Simulation summary

Within DFT (r2SCAN), a neutral nitrogen interstitial (Nᵢ) in Au₄In (C2/m, No. 12) (30-atom cell, In-rich) is found to have a formation enthalpy of 2.95 eV.
Within DFT (PBEsol), a neutral hydrogen interstitial (Hᵢ) in K₂Na₂SSe (P4mm, No. 99) (24-atom cell, from the pure elements) is found to have a formation enthalpy of 1.74 eV.
Within PET-OMat-S (machine-learned potential), neutral selenium on the tellurium site (SeTe) (next to 3 Pt) in ZrPt₂Se₄Te₂ (P3m1, No. 156) (36-atom cell, from the pure elements) (remark: doubtful: it includes the strain energy of another functional's geometry) is found to have a formation enthalpy of -0.14 eV.
Within N12, the neutral bismuth vacancy (VBi) in Sr₂AlBiO₆ (P2₁/c, No. 14) (40-atom cell, from the pure elements) (remark: doubtful: it includes the strain energy of another functional's geometry) is found to have a formation enthalpy of 8.46 eV.
Neutral iron on the cobalt site (FeCo) in LaFeCoB₂ (I-4m2, No. 119) (25-atom cell, from the pure elements) was studied in r2SCAN+rVV10, where its formation enthalpy equals 0.78 eV.
A neutral Ga-on-P antisite (next to 4 Ga) in InGa4P4Sb (Imm2) (30-atom cell, from the pure elements) was studied in DFT (PBEsol), where its formation enthalpy equals 1.96 eV.
Within MACE-MPA-0 (machine-learned potential), a neutral Pd-on-In antisite (next to 5 In and 6 Pd) in PdIn (C2/m) (30-atom cell, In-rich) is found to have a formation enthalpy of 1.75 eV.
The neutral tungsten vacancy (VW) in Ti₄WIn₃ (P4/mmm, No. 123) (32-atom cell, from the pure elements) was studied in r2SCAN+SOC (remark: doubtful: it includes the strain energy of another functional's geometry), where its formation enthalpy equals 1.87 eV.
The neutral aluminum vacancy (VAl) in Ca₅Mg₄Al (P4/mmm, No. 123) (40-atom cell, from the pure elements) was studied in PET-OMAD-S (machine-learned potential), where its formation enthalpy equals 0.65 eV.
Within vdW-DF-C09, the neutral cobalt vacancy (VCo) in CoMoP₂ (P6₃/mmc, No. 194) (32-atom cell, from the pure elements) (remark: doubtful: it includes the strain energy of another functional's geometry) is found to have a formation enthalpy of 1.26 eV.
A neutral boron interstitial (Bᵢ) in Ag₅Pb₂O₆ (P-31m, No. 162) (26-atom cell, from the pure elements) was studied in DFT (LDA) (remark: doubtful: it includes the strain energy of another functional's geometry), where its formation enthalpy equals -3.32 eV.
The neutral iridium self-interstitial (Irᵢ) in BaScIrO₆ (P312, No. 149) (27-atom cell, from the pure elements) was studied in DFT (PBEsol), where its formation enthalpy equals -0.72 eV.
Within DFT (r2SCAN), the neutral hafnium vacancy (VHf) (site 1 of 4) in Hf₃CN₂ (P-1, No. 2) (24-atom cell, from the pure elements) is found to have a formation enthalpy of 3.78 eV.
Within vdW-DF-cx, a neutral Ir interstitial in Ir2Al3 (P-3m1) (45-atom cell, Al-rich) (remark: doubtful: it includes the strain energy of another functional's geometry) is found to have a formation enthalpy of -0.43 eV.
Within BEEF-vdW, the neutral gallium vacancy (VGa) in LaNi₃GaB (P-31m, No. 162) (36-atom cell, from the pure elements) (remark: doubtful: it includes the strain energy of another functional's geometry) is found to have a formation enthalpy of 0.84 eV.
A neutral Ho vacancy in HoVO4 (I41/amd) (36-atom cell, from the pure elements) was studied in DFT (PBEsol), where its formation enthalpy equals 12.81 eV.
Within PET-OMat-S (machine-learned potential), the neutral carbon vacancy (Vac_C) (next to 1 Mo, 3 Ta and 2 V) in Ta₄VMoC₄ (P-1, No. 2) (30-atom cell, from the pure elements) is found to have a formation enthalpy of 1.19 eV.
Within DFT (PBEsol), a neutral carbon interstitial (Cᵢ) in RuAl₁₂ (Im-3, No. 204) (26-atom cell, Al-rich) is found to have a formation enthalpy of 1.73 eV.
Within DFT (r2SCAN), a neutral Hg-on-I antisite (site 4 of 5) in AgHg2I5 (P1) (32-atom cell, from the pure elements) (remark: doubtful: it includes the strain energy of another functional's geometry) is found to have a formation enthalpy of 1.40 eV.
The neutral scandium vacancy (VSc) in ScHfZr₆ (Amm2, No. 38) (32-atom cell, from the pure elements) was studied in DFT (r2SCAN), where its formation enthalpy equals 2.74 eV.
The neutral gallium self-interstitial (Gaᵢ) in GaBPSb (P3m1, No. 156) (36-atom cell, from the pure elements) was studied in DFT (PBEsol), where its formation enthalpy equals 3.22 eV.
The neutral lead vacancy (VPb) (site 1 of 2) in NaAlPb₂O₆ (R3, No. 146) (40-atom cell, from the pure elements) was studied in DFT (PBEsol), where its formation enthalpy equals 8.09 eV.
Within hybrid DFT (HSE06), neutral indium on the gold site (InAu) in Au₂Cu₃InSn₆ (R-3, No. 148) (24-atom cell, from the pure elements) (remark: doubtful: it includes the strain energy of another functional's geometry) is found to have a formation enthalpy of 0.69 eV.
The neutral yttrium vacancy (VY) (site 2 of 4) in Y₈CoIn₃ (P6₃mc, No. 186) (24-atom cell, from the pure elements) was studied in PET-OMat-S (machine-learned potential), where its formation enthalpy equals 1.95 eV.
A neutral O vacancy (5-fold site) in Ca2PtO4 (Cmmm) (28-atom cell, from the pure elements) was studied in hybrid DFT (HSE06) (remark: doubtful: it includes the strain energy of another functional's geometry), where its formation enthalpy equals 3.59 eV.
The neutral yttrium vacancy (VY) in Y₂Ge₂Bi (P4/mbm, No. 127) (30-atom cell, from the pure elements) was studied in DFT (r2SCAN) (remark: doubtful), where its formation enthalpy equals 2.34 eV.
The neutral tantalum vacancy (VTa) in MgTaIr₂ (P4/mmm, No. 123) (32-atom cell, from the pure elements) was studied in OFR2, where its formation enthalpy equals 2.04 eV.
The neutral tellurium vacancy (VTe) (site 2 of 3) in Hf₂TiTe₆ (P-3m1, No. 164) (36-atom cell, from the pure elements) was studied in optPBE-vdW (remark: doubtful: it includes the strain energy of another functional's geometry), where its formation enthalpy equals 2.39 eV.
Within DFT (r2SCAN), the neutral germanium vacancy (VGe) in ordered Sn₀.₅Ge₀.₅Te (Fdd2, No. 43) (32-atom cell, from the pure elements) is found to have a formation enthalpy of 0.31 eV.
Within PET-MAD-S 1.6 (machine-learned potential), neutral silver on the sulfur site (AgS) (6-fold site) in Ag₃GaBi₃S₈ (R-3m, No. 166) (30-atom cell, from the pure elements) is found to have a formation enthalpy of 1.37 eV.
A neutral Zn vacancy (site 3 of 5) in Ca2Zn7Al (P-4m2) (30-atom cell, from the pure elements) was studied in DFT (r2SCAN), where its formation enthalpy equals 1.39 eV.
The neutral nickel vacancy (VNi) in HfTiMoNi (P4mm, No. 99) (32-atom cell, from the pure elements) was studied in DFT (r2SCAN), where its formation enthalpy equals 1.92 eV.